Calculated properties

Lu4Zr3O12 (P-1)
functional: r2SCAN
strongest Raman line: 680 cm-1
strongest Raman line percent of area: 13
strongest Raman line efficiency: 55 ×10⁻⁹ per cm per sr
total Raman efficiency: 430 ×10⁻⁹ per cm per sr
mean electronic permittivity: 4.30

Zn2HgS3 (Fdd2, #43)
functional: r2SCAN
strongest Raman line: 54 cm-1
strongest Raman line percent of area: 26
strongest Raman line efficiency: 490 ×10⁻⁹ per cm per sr
total Raman efficiency: 1900 ×10⁻⁹ per cm per sr
mean electronic permittivity: 6.40

AlIn4AgSe8 (P-42m, #111)
functional: r²SCAN+rVV10 and r²SCAN
strongest Raman line: 159 cm-1
strongest Raman line percent of area: 22
strongest Raman line efficiency: 2900 ×10⁻⁹ per cm per sr
total Raman efficiency: 13000 ×10⁻⁹ per cm per sr
mean electronic permittivity: 6.91

ZnKSb (P-6m2, #187)
functional: r²SCAN+rVV10 and r²SCAN
strongest Raman line: 215 cm-1
strongest Raman line percent of area: 88
strongest Raman line efficiency: 4200 ×10⁻⁹ per cm per sr
total Raman efficiency: 4800 ×10⁻⁹ per cm per sr
mean electronic permittivity: 9.21